DFT results

| Crystal | Space group | Method | Atomic volume [Å3/atom] |
|---|---|---|---|
| hexagonal AlBe2MgP3 | P6_3, hexagonal | r2SCAN meta-GGA | 16 |
| monoclinic VCrSiO5 | C2/c, monoclinic | HSE06 hybrid DFT | 11 |
| LaSnSbO6 | Pna21 | r2SCAN+rVV10 | 13 |
| orthorhombic Y7Ge | Pnma, orthorhombic | r2SCAN meta-GGA | 32 |
| MoIrAl3 | R-3m | r2SCAN meta-GGA | 15 |
| CoRh3O6 | I41/amd | r2SCAN+U | 12 |
| cubic RaRbAs | F-43m, cubic | r2SCAN meta-GGA | 44 |
| triclinic TiHfYLa2LiO9 | P-1, triclinic | r2SCAN meta-GGA | 12 |